DFT results

compound  symmetry  case  method  result
TaV₃O₁₀  No. 115  N substituting for O (N_{O}) (next to 1 V), doped with 10% nitrogen  HSE06+D3(BJ)  calculated HOMO-LUMO energy gap ΔEHL 1.173 eV; M_tot per cell 1 Bohr magnetons; maximum site-projected spin moment 0.626 Bohr magnetons
Ta₃Ir₅  No. 65  -  r2SCAN+SOC  mean density of states in a window of roughly ±0.4 eV centred on EF 0.635 states/eV per atom